| compound | space group | case | functional | result |
|---|---|---|---|---|
| beta-Y$_{2}$NCl$_{3}$ | #12 | - | r²SCAN | band-gap shift per unit pressure -56.8 meV/GPa; calculated bandgap volume deformation potential α$_{V}$ 1.10 eV; calculated rate of change of the minimum vertical gap with the natural logarithm of volume 0.60 eV; bulk modulus 19.3 GPa |
| Pd$_{3}$AgSb | #11 | - | r²SCAN | density of states at the Fermi level with spin-orbit coupling 0.34 per eV per atom |
| La$_{2}$PdPt$_{3}$Al$_{4}$ | #115 | - | r²SCAN | density of states at the Fermi level with spin-orbit coupling 0.64 per eV per atom |
| C$_{6}$H$_{8}$N$_{2}$O$_{4}$ | #14 | - | r2SCAN+rVV10 | 2p-projected electron count per C site in the occupied bands 2.5; DOS-weighted average of E − E$_{VBM}$ over occupied C 2p states -5.16 eV; 1s-projected electron count per H site in the occupied bands 0.7; DOS-weighted average of E − E$_{VBM}$ over occupied H 1s states -5.94 eV; 2p-projected electron count per O site in the occupied bands 4.7; DOS-weighted average of E − E$_{VBM}$ over occupied O 2p states -3.19 eV |
| Sc$_{2}$FeAl$_{3}$ | #194 | - | r²SCAN | N(E$_{F}$) 0.69 per eV per atom |
| Ni$_{6}$CuZn$_{3}$ | #11 | - | r²SCAN | Bader volume averaged over Ni sites 11.4 Å^3; Bader volume averaged over Cu sites 11.0 Å^3; Bader volume averaged over Zn sites 10.9 Å^3 |
| Pd$_{6}$AuSn | #123 | 119Sn Mössbauer effect | r²SCAN | chemical isomer shift of tin relative to SnO$_{2}$ or CaSnO$_{3}$ 1.46 mm/s; Sn Mössbauer ΔE$_{Q}$ 0.27 mm/s; principal component of the electric field gradient at the tin site -3.21 ×10²¹ V/m²; asymmetry parameter η of the Sn EFG tensor 0.00 |
| Ta$_{2}$Ru$_{3}$Rh$_{3}$ | #47 | - | r²SCAN | bulk modulus B 292 GPa |
| Ca$_{2}$Cu$_{3}$AgAl$_{4}$ | #115 | - | r²SCAN | PDOS(E$_{F}$) of calcium 3d orbitals per eV per atom of Ca 0.50; PDOS(E$_{F}$) of copper 3d orbitals per eV per atom of Cu 0.10; PDOS(E$_{F}$) of silver 4d orbitals per eV per atom of Ag 0.075; PDOS(E$_{F}$) of aluminum 3p orbitals per eV per atom of Al 0.65 |
| Ni8RuTe8 | Fm-3m | - | r²SCAN | d$_{NN}$(Ni–Te) 2.46 Å; d$_{NN}$(Ru–Te) 2.65 Å |
| YMgCu$_{2}$Ge$_{2}$ | #164 | - | r²SCAN | wavelength of the dip in R(λ) 520 nm; R$_{min}$ at the reflectivity dip 42 % |
| Hf$_{3}$TeBr$_{7}$ | #8 | - | r2SCAN+rVV10 | electron effective mass along the b axis 0.99 m_0; effective mass m$_{n}$* for electrons 6° away from [10$\bar{1}$] 14 m_0 |